Calculated properties

copper [Fm3̄m], ordered La-for-Cu substitution (1 per 16 Cu sites), neutral Cu₁₅La cell with Im-3m symmetry, [110] tension, lateral contraction and shears free to relax by r2SCAN (remark: so low a stress is rough, and there may be a later peak) => true tensile stress at 6.2% strain 1.37 GPa, true tensile stress at 7.5% strain 1.19 GPa
reaction Mo((CH3)3CN)(N(CH3)2)* → Mo((CH3)3CN)* + N(CH3)2* on Mo/Si-terminated tetragonal MoSi2(110) by rev-vdW-DF2 (remark: this method missed its lab check) => forward activation barrier from the adsorbed reactant 1.51 eV
gaseous Mn(OH)(Me-amd)⁺, quintet, cation of: (N,N'-dimethylacetamidinato)(hydroxo)manganese by B2GP-PLYP-D3(BJ)//ωB97X-D3(BJ) => electronic energy of the septet state with respect to the quintet state 0.33 eV
amorphous In-Zn-O with In:Zn = 2:1, O atom (bonded to 4 In; 3.10 Å from the defect) at interstitial H (charge -1; as a hydroxyl; nearest metals In at 2.4 Å, In at 2.6 Å, Zn at 2.7 Å, Zn at 2.7 Å and In at 2.8 Å) by HSE06 on r²SCAN geometries (remark: such values missed their lab check; a learned potential made the glass; it may ionize in a larger cell; metals trap two of the electrons, and in HSE06 such forms are almost never as stable as charge +1; the sign means little, as η is near 1) => ¹⁷O C_Q -2.38 MHz
amorphous In-Ga-O with In:Ga = 1:5, O atom (bonded to 1 In and 2 Ga at 1.83 to 2.16 Å), undefected host, quenched structure no. 8 by r²SCAN with semicore states (remark: such values missed their lab check; a learned potential made the glass) => ¹⁷O C_Q 5.85 MHz
fluorinated α-Al₂O₃(0001) (terminal F 5.1 nm⁻², bridging F 5.1 nm⁻²), recoil ejection of AlF from the surface, kick along the outward normal to the entire AlF group with the ligands it shares with neighbours, 5 Al–O and 2 F–Al surface bonds, Al 3.24 Å beneath the top atom, cell area 1.37 nm², 0 K by PBEsol on r²SCAN geometries (remark: not checked against measurements) => energy to remove a neutral AlF fragment to infinity without any relaxation 13.74 eV
rutile GeO2 [P42/mnm], Mo on Ge's site, charge +1, spin 1/2, about D2h symmetry, nucleus: Ge with 6 O at 1.87 to 1.94 Å, 3.47 Å from the atom with the most spin, mean of 4 alike by r²SCAN on HSE06 geometries (remark: the isotropic part lacks core polarization) => isotropic component of the germanium-73 hyperfine tensor -10.6 MHz, anisotropic ⁷³Ge hyperfine coupling constant b (A∥ = a + 2b) -0.41 MHz
the gas-phase ion-pair formation e⁻ + BMe2(OPh) → BMe(OPh)⁺ + CH3⁻ + e⁻ by ωB97M-V//ωB97X-D3(BJ) (remark: not checked against measurements) => thermochemical threshold at 0 K 10.04 eV
GaN(0001) with 75 % F coverage relative to top-layer Ga, ligand transfer F* + Si(CH3)4 → CH3* + SiF(CH3)3, which hands CH3 to a top Ga atom (originally bonded to 3 N and 3 F), 1.40 nm² slab cell by RPBE//r²SCAN+rVV10 (remark: not checked against measurements; other bonds change too; the polar slab has an unscreened field) => ΔEr from isolated reactants to desorbed products -0.64 eV, product desorption energy -0.43 eV
silicon-I, complex formed by a S substitutional and a Ga substitutional (SSi–GaSi), charge 0, spin 1/2, about C3v symmetry, nucleus: Ga with 3 Si at 2.38 Å and 1 S at 2.59 Å, part of the defect, 4.0 Å from the atom with the most spin by r²SCAN on HSE06 geometries (remark: probably depends on the cell's size; the isotropic part lacks core polarization; in a test radical the isotropic part was over 25% off the all-electron value) => Fermi contact term for ⁶⁹Ga 9.17 MHz, ⁶⁹Ga anisotropic hyperfine parameter b (A∥ = a + 2b) 4.81 MHz
amorphous HfO₂ with a surface fluorine density of 6.7 nm⁻², Cl atom (in Cl3Si; bonded to Si; one of 3 alike) of reacted SiCl4 (split into Cl3Si (on O) and Cl (on Hf)), adsorption density 0.84 nm⁻² by PBEsol ΔSCF on r²SCAN+rVV10 geometries (remark: its lab check passed, but had no case like this; one small patch, and a learned potential made the glass; the surface is metastable, as it has a lower form; other products may be lower) => Cl 2p3/2 binding energy (referenced to the vacuum level of the adsorbate-free surface, calibrated to one measured line) 205.60 eV
clean W(110), surface W atom (bonded to 10 W, and to P of the adsorbate; 0.1 Å above the adsorbate-free surface's top heavy atom) beside intact adsorbed PH3, adsorption density 0.88 nm⁻² by r²SCAN on r²SCAN+rVV10 geometries (remark: at best metastable, as a reacted form is lower) => ground-state QTAIM charge of W 0.09 e, atoms-in-molecules (AIM) charge on W with the core vacancy present and its charge counted -0.53 e